Calculated properties

## amorphous InGaZnO4 with a low mass density of 5.24 g cm⁻³, In atom (bonded to 6 O at 2.13 to 2.35 Å), quenched, defect-free, sample ID 7
r²SCAN with semicore states results
remark: such values missed their lab check, which had only other elements; a learned potential made the glass
¹¹⁵In NQCC (C_Q): -177 MHz